| compound | space group | system | method | density of states within about 0.4 eV of the Fermi level [states/eV per atom] |
|---|---|---|---|---|
| YZrSe3 | P-1 | neutral Y vacancy, 30-atom cell | TM | 0.356 |